Computed values

crystal  symmetry  case  method  remark  work function [eV]
rhombohedral PS3Ti  R-3  2D form, number of layers: 2  DFT (LDA)  doubtful  4.40